| Compound | Case | Functional | Minimum bond length from adsorbed-species silicon to surface cobalt [Å] | Shortest silicon-silicon bond from adsorbate to surface [Å] | Minimum bond length from adsorbed-species hydrogen to surface cobalt [Å] | Minimum bond length from adsorbed-species chlorine to surface cobalt [Å] | r_max(Cl–Si), adsorbate-internal bonds [Å] | Si–H bond distance in the adsorbate [Å] |
|---|---|---|---|---|---|---|---|---|
| SiHCl2 on the Co/Si-terminated (100) surface of CoSi at an initial CO coverage of 3.4 nm⁻² | periodic surface cell of 1.17 square nanometres | rev-vdW-DF2 | 2.25 | 2.65 | 1.58 | 2.43 | 2.23 | 1.78 |